Task: estimate the r2SCAN result for the Σ43 (335)[1-10] symmetric tilt grain boundary in diamond-cubic Ge (remark: not checked against measurements; may depend on the cell's size).
Answer: grain boundary energy 0.340 J/m² and excess volume per area 0.32 Å